{"compound": "a single Ni adatom at a B step (with a triangular microfacet) of Ag(111)", "method": "transition-state theory on PBEsol with r²SCAN+rVV10's prefactor", "remark": "the same calculation in r2SCAN+rVV10 missed its lab check on barriers", "rate per path of hopping along the step's foot (25 °C) [s⁻¹]": 1.1e+06, "rate per path of hopping along the step's foot (100 °C) [s⁻¹]": 2e+07, "rate per path of hopping along the step's foot (250 °C) [s⁻¹]": 5.7e+08, "rate per path of hopping along the step's foot (400 °C) [s⁻¹]": 3.6e+09}